- Y2AlSiO5N (space group #5): r²SCAN volume 12.9 Å³ per atom
- Cu29Se16 (space group #6): r²SCAN volume 17.1 Å³ per atom
- Li3Ga2N3 (space group P3m1): r²SCAN volume 9.6 Å³ per atom
- CsB2C4N (space group #38): r²SCAN volume 14.8 Å³ per atom
- CuCo2O3(OH) (space group #31): r²SCAN+U volume 8.8 Å³ per atom
- Cs2PaO3 (space group #63): r²SCAN+rVV10 volume 24.2 Å³ per atom
- Rb3Nb8O12 (space group I4mm): r²SCAN volume 14.9 Å³ per atom
- Gd2Ti2O7 (space group #227): HSE06 volume 11.9 Å³ per atom